- low-cristobalite SiO₂(101) carrying 4.9 single (non-geminal) silanols per nm², bis(ethylbenzene)molybdenum adsorbed, surface cell area 1.63 nm²: r2SCAN+rVV10 nearest-neighbour distance from the molecule's Mo to surface H 2.80 Å, adsorbate net charge from Bader analysis 0.08 e
- Si₀.₅Ge₀.₅(100)-(2×1) with the dangling bond of each dimer atom saturated by one H, MoOCl4 adsorbed, surface cell area 1.22 nm²: r2SCAN+rVV10 (remark: an electron probably moves on adsorption; one random arrangement of the alloy) nearest-neighbour distance from the molecule's Mo to surface H 2.26 Å
- a-Si₂N₂O with NH₂, OH and NH surface densities of 1.7, 3.4 and 3.4 nm⁻², bis(ethylbenzene)molybdenum adsorbed, surface cell area 1.18 nm²: r2SCAN+rVV10 (remark: one patch of a glass that a learned potential made; the slab has a lower form) nearest-neighbour distance from the molecule's Mo to surface H 3.00 Å, adsorbate net charge from Bader analysis 0.04 e